Simulation summary

With r²SCAN+U, we obtain for the (110) surface of Y3Al3Mo2O12 [Ia-3d, no. 230] (remark: may be polar) a surface formation energy of 1.87 J/m2.
With DFT-r2SCAN, we obtain for the (012) surface of WCrCo2B2 [Pmn21] a surface formation energy of 3.32 J/m2.